Simulation summary

formula & symmetry & case & method & remark & result \\
\hline
rossite (CaV$_{2}$O$_{6}$·4H$_{2}$O) & - & (010) surface, H-terminated, with O (out of OH), H (out of OH), H and O beneath & r²SCAN & - & outward relaxation of surface H atoms relative to the slab center 0.05 Å \\
As$_{2}$CuO$_{7}$Sc(001) & C2 & terminated by half a plane of O, with As beneath & r²SCAN & - & work function φ 6.8 eV \\
alpha-MnC2O4·2H2O & - & (001) slab, 2 O termination above CH2 & r²SCAN+U+rVV10 & - & atom-projected moment m of the Mn atoms closest to the surface 4.21 μ_B \\
cation-ordered rock salt lithium orthoniobate & - & interstitial Li & r²SCAN with HSE06 band edges & further charges may be stable & ZPL for capture of a valence-band hole (initial charge state 0) 4.58 eV; E$_{rel}$ (h⁺ capture at q = 0) 1.05 eV; mean phonon energy ħω for hole capture at q = 0 74 meV; HR factor S, lower limit (h⁺ capture, charge state 0) 14.3; classical activation energy for non-radiative capture of a hole by the defect with charge 0 2.94 eV; emission peak energy for radiative hole capture in charge state 0 3.52 eV \\
ErMn$_{2}$Si$_{2}$(101) & I4/mmm & terminated by half a plane of Er, with Mn beneath & r²SCAN & - & outward relaxation of surface Er atoms relative to the slab center -0.22 Å \\
4H-SiC & P63mc & B on Si's site next to Ga on Si's site & r²SCAN & - & pair binding energy ((B$_{Si}$–Ga$_{Si}$)$^{2-}$ from B$_{Si}^{1-}$ + Ga$_{Si}^{1-}$, positive means attraction) -0.44 eV \\
perovskite calcium hafnium sulfide & - & Hf-on-Ca antisite, in the growth limit that most favours this defect & r²SCAN with HSE06 band edges & - & formation energy for E$_{F}$ in the middle of the band gap -0.69 eV \\
CN$_{3}$Zr$_{4}$(100) & Pm$\bar{3}$m & Zr$_{2}$N$_{2}$-terminated, with Zr$_{2}$CN beneath and, on the other side, Zr$_{2}$CN-terminated, with Zr$_{2}$N$_{2}$ beneath & r²SCAN & - & γ$_{avg}$ 1.58 J/m^2; average tensile surface stress (τ$_{11}$ + τ$_{22}$)/2 3.3 N/m \\